With HSE06 on r²SCAN geometries, we obtain for an O atom (bonded to 1 In, 1 Ga and 1 Zn at 1.83 to 2.10 Å) in a-InGaZnO4 (cooling rate 270 K/ps) (quenched, defect-free, sample ID 1) (remark: such values missed their lab check; a learned potential made the glass; the sign means little, as η is near 1) a ¹⁷O quadrupolar coupling constant C_Q of -2.53 MHz.

With RPBE, we obtain for the Ru monomer on a monolayer of Rh strained pseudomorphically to Cu(111) (remark: the same calculation in r2SCAN+rVV10 missed its lab check on metal adatoms; functionals disagree on its spin; the added element's arrangement is assumed) an Eb of the adatom relative to the free atom (negative = bound) of -3.890 eV.

With ωB97M-V//ωB97X-D3(BJ), we obtain for NbF2Cl2⁺ → NbF2Cl⁺ + Cl (gas phase) (remark: not checked against measurements) a dissociation energy at 0 K of 4.29 eV.

With r²SCAN+rVV10, we obtain for a free-standing (111) film of 5 cation layers cut from monoclinic (P21/c) HfO2 (with 1 × (O replaced by 2 F) on each face per 49 Å² cell) (remark: not checked against measurements; the k-mesh can miss a band edge) an ionisation energy I (mean of top and bottom faces) of 7.91 eV, an electron affinity referenced to the mean vacuum level of the two surfaces of 3.32 eV and a theoretical energy gap (counting any surface states) of 4.59 eV.

Calculations on the reaction H2O(g) → OH* + H* (dissociative adsorption) at neighbouring atoms of two dimers in one row (bare Si and bare Si) on adsorbate-free Si(001)-(2×1) (surface cell area 2.36 nm²) with HSE06-D3(BJ)//r²SCAN+rVV10 (remark: r2SCAN+rVV10 missed its lab check on barriers; the path was followed in a higher electronic state) yield an Ea (relative to the adsorbed state) of 0.42 eV, an ETS relative to separated reactants of -0.47 eV and an activation energy of the reverse reaction of 1.91 eV.

Calculations on a hafnium dopant on a silicon site next to an interstitial hydrogen atom in low quartz (silica) (charge -1, C1 symmetry, local vibrational mode: the 2nd highest of 4) with r2SCAN yield a harmonic wavenumber ν̃ of 1375 1/cm and a harmonic wavenumber for a supercell of 72 lattice sites with single-k-point sampling of 1402 1/cm.

With optB88-vdW//rev-vdW-DF2, we obtain for Ni(Me-amd)2 adsorbed on Ni/Si-terminated NiSi(111) (Me-amd: N,N'-dimethylacetamidinate) (remark: the same calculation in rev-vdW-DF2 missed its lab check) an adsorption energy ΔE_ads (exothermic negative) of -4.96 eV and an E_f (vs. Ni(s), CH4(g), NH3(g), H2(g)) of 5.25 eV.

With r2SCAN, we obtain for an O atom (bonded to 2 In and 2 Zn at 1.98 to 2.63 Å) in amorphous In-Ga-Zn oxide (In:Ga:Zn = 2:1:2) (defect-free, quenched sample 2) (remark: such values missed their lab check; a learned potential made the glass) a ¹⁷O quadrupolar coupling constant C_Q of 3.38 MHz and an asymmetry ηQ of the quadrupole coupling tensor of 0.44.

Calculations on the reaction Al(CH3)* → Al* + CH3* on Al/Ir-terminated IrAl(110) with harmonic transition-state theory on RPBE//rev-vdW-DF2 (remark: the barrier may be too low, as DFT didn't follow the whole path) yield a 200 °C forward rate constant, log10(k/s⁻¹) of -8.1, a 300 °C forward rate constant, log10(k/s⁻¹) of -4.6, a 400 °C forward rate constant, log10(k/s⁻¹) of -2.1 and a lg(k_rev/s⁻¹) at 300 °C, site-normalised, unit coverages of 5.8.

Calculations on rocksalt MgO with 3 Mg replaced by Be in a supercell of 16 formula units (stress-free monoclinic Cm phase, most stable ordering found, pseudocubic frame with a ≤ b ≤ c) with PBEsol on r²SCAN+rVV10 geometries (remark: not checked against measurements) yield an average a-axis dynamical effective charge of magnesium of 1.97 e, a bb component of the Born effective charge tensor averaged over Mg sites of 1.97 e, a mean cc component of the Born effective charge tensor of Mg of 1.97 e, an average a-axis dynamical effective charge of beryllium of 1.85 e, a bb component of the Born effective charge tensor averaged over Be sites of 1.84 e and a mean cc component of the Born effective charge tensor of Be of 1.84 e.

Calculations on the nearest metal to an H on metal at an O vacancy holding one H (charge -1; with two electrons trapped on metals) in amorphous In-Ga-Zn oxide (In:Ga:Zn = 2:1:1) with LAK ΔSCF on r²SCAN geometries (remark: not checked against measurements; a learned potential made the glass; without the cell's charged background, about 0.2 eV higher per unit of positive charge; most sites may ionize in a larger cell; some sites aren't minima in HSE06; some sites include a lasting rearrangement of the glass; most sites are probably less stable than at charge +1) yield a Ga 2p BE shift vs. the defect-free film's Ga mean (average of 6 Ga sites) of 0.02 eV, a Ga 2p CLS (min. of 6 Ga sites, site BE minus average Ga BE in the defect-free film) of -0.45 eV and a highest Ga 2p core-level shift among 6 Ga sites, relative to the mean Ga 2p binding energy of the defect-free film of 0.28 eV.

With r²SCAN+rVV10, we obtain for a freestanding (100)-oriented tetragonal Hf0.5Zr0.5O2 (P42/nmc) thin film with a thickness of 16 cation layers (clean slab, Hf and Zr on alternating planes, indexed to a 3.6 × 3.6 × 5.2 Å bulk cell) (remark: not checked against measurements) a mean surface M–(μ_3-O) bond distance of 2.15 Å and a mean net Bader charge of surface O coordinated to 3 metal atoms of -1.32 e.

Calculations on a nitrogen dopant on an oxygen site in theta-alumina (charge +2, spin 1/2, on the O site with 3 Al at a mean 1.83 Å, about C1 symmetry, nucleus: Al with 5 O at 1.85 to 2.01 Å and 1 N at 2.08 Å, 2.08 Å from the atom with the most spin) with r²SCAN on HSE06 geometries yield a ²⁷Al nuclear quadrupole coupling constant (NQCC) of -2.55 MHz and a Voronoi atomic spin population ρ of -0.002 electrons.

With PBEsol on rescaled r²SCAN geometries, we obtain for F trapped at a vacancy of Ni in Ni3Si (space group Pm-3m) (F next to 1 Si and 2 Ni, including the vacancy's formation, F taken from HF with release of H2, removed Ni referred to the pure element) (remark: not checked against measurements) an energy of solution ΔE_sol (ZPE not included) of 4.12 eV and a solution energy including r2SCAN zero-point energy of 4.06 eV.

With PBEsol on rescaled r²SCAN geometries, we obtain for an extra C atom in amorphous TaN (in one cell, at the most stable site, with nearby atoms Ta 2.07, Ta 2.08, Ta 2.10, Ta 2.16, Ta 2.22 Å away, without zero-point energy) (remark: not checked against measurements; a learned potential made the glass) a solution energy at the most stable site (per atom, from diamond) of -0.04 eV.

With rev-vdW-DF2//r²SCAN+rVV10, we obtain for the etch step (*Si)GeF3 + HF(g) → *SiH + GeF4(g) (HF breaking the last Ge-Si back bond; once the site has reacted with 2 F2) on Si0.5Ge0.5(100)-(2×1), with one F on each dimer atom (Ge site with initial d(Ge–F) = 1.70, 1.74, 1.75 Å and d(Ge–Si) = 2.38 Å, 1.22 nm² supercell) (remark: r2SCAN+rVV10 missed its lab check on barriers; one random arrangement of the alloy) an activation energy Ea, referenced to the adsorbed state of 1.96 eV, a transition state energy with respect to the separated reactants of 1.70 eV, an ETS − E_products(ads) of 2.05 eV and an Ea,overall (largest rise from any state to a later one, incl. desorption) of 1.96 eV.

With r²SCAN+rVV10, we obtain for the reaction Si-O + H2O → Si-OH + H-O of one molecule with one Si-O bond in BPSG dielectric containing three boron and two phosphorus atoms per 14 silicon atoms (represented by Si28B6P4O75) (a single typical 1.61 Å bond between the attacked Si (bound to 4 O) and the leaving O (bound to 2 Si, bond angle 144°)) (remark: not checked against measurements; the glass is a bond-switching model; other bonds change too) a reactant complex energy with respect to the isolated molecule and the empty glass of -0.82 eV.

With r2SCAN, we obtain for an O atom (bonded to 1 In and 2 Ga; 3.56 Å from the defect) at an O vacancy (charge 0; the missing O was bonded to 4 In; nearest metals In at 1.7 Å, In at 2.1 Å, In at 2.5 Å, In at 2.6 Å and Ga at 3.8 Å) in amorphous indium gallium oxide with an atomic In:Ga ratio of 1:1 (remark: such values missed their lab check; a learned potential made the glass; includes a lasting rearrangement of the glass) a ¹⁷O quadrupolar coupling constant C_Q of 3.95 MHz and an asymmetry ηQ of the quadrupole coupling tensor of 0.36.

Calculations on randomly distributed Si vacancies in VSi2 (vanadium disilicide) (space group P6_222) (defect-to-lattice-site ratio 5.8:100, corresponding to 9% of the silicon positions) with PBEsol yield a density of states at the Fermi level of 0.52 states/(eV atom).

Calculations on the reaction HfI4 → HfI3* + I* at a full inhibitor layer of butylphosphonic acid (bound by BuPO3H2 → PC4H10O3* + ½ H2; 5.7 per nm²) on Ru(0001) (clean surface) (1.57 nm² surface unit cell) with r²SCAN+rVV10 (remark: not checked against measurements; from a constrained structure, not a true saddle; the inhibitors move aside, over an unknown barrier; the reference layer relaxed to a lower form) yield an ETS relative to the separated reactants of 5.85 eV, an activation energy Ea referenced to the adsorbed state of 6.37 eV and a TS energy on the inhibited surface relative to that on the uninhibited surface, each at its best site of 11.42 eV.

With ωB97X-D3(BJ), we obtain for gaseous AlMe(PH3) (name: methyl(phosphine)aluminium) a zero-point energy EZP of 1.635 eV.

Calculations on a C atom (in C4H10AlO; bonded to H, O and 2 C) of reacted AlMe2(OiPr) (split into C4H10AlO (on Rh) and CH3 (on Rh)) on bare Rh(111) slab (surface coverage 1.01 nm⁻²) with PBEsol ΔSCF on r²SCAN+rVV10 geometries (remark: not checked against measurements; other products may be lower) yield a core-level C 1s binding-energy shift (relative to C bonded to H, O and 2 C in gaseous AlMe2(OiPr), after adding the adsorbate-free surface's work function) of -0.51 eV.

Calculations on gaseous SiOI2 (name: diiodooxosilicon) with ωB97M-V//ωB97X-D3(BJ) yield an IP_vert of 10.23 eV and an adiabatic ionization potential of 9.88 eV.

With ωB97M-V//ωB97X-D3(BJ), we obtain for gas-phase elimination of an atomic bromine anion from SiCl2Br2⁻ to leave SiCl2Br (remark: not checked against measurements) a dissociation energy at 0 K of 1.69 eV.